Formula & Space group & System & Method & Result \\
\hline
rhombohedral gadolinium oxyfluoride & - & for T = 600 K & r²SCAN & κ$_L$ along a 3.9 W/(m K); κ$_{lat}$ (b axis) 3.9 W/(m K); c-axis phonon thermal conductivity k$_{ph}$ 2.5 W/(m K) \\
Ho$_3$CuSiS$_7$ & P6$_3$ & for T = 300 K & r²SCAN & κ$_L$ along a 1.9 W/(m K); κ$_{lat}$ (b axis) 1.9 W/(m K); c-axis phonon thermal conductivity k$_{ph}$ 2.3 W/(m K) \\
Cs$_2$SrCd$_2$Te$_4$ (cesium strontium cadmium telluride) & C2/m & for T = 300 K & r2SCAN+rVV10 & κ$_L$ along a 0.70 W/(m K); κ$_{lat}$ (b axis) 1.2 W/(m K); c-axis phonon thermal conductivity k$_{ph}$ 0.61 W/(m K) \\
trigonal BaTiIrO6 & P312 & temperature: 600 K & r²SCAN & κ$_{ph}$ 1.8 W/(m K); isotope-pure lattice thermal conductivity (LTC) 1.8 W/(m K); lattice thermal conductivity at a grain size of 100 nm 1.6 W/(m K); thermal diffusivity of the lattice 0.70 mm²/s; volumetric heat capacity at constant volume 2.57 MJ/(m³ K); heat-capacity-weighted relative anharmonic linewidth (% of phonon frequency) 7.2 \\